Calculated properties

hybrid DFT (HSE06) run on NbTaAsP (Cm), (010) face, film 8.4 angstroms in thickness finished: theoretical electronic band gap = 0.00 eV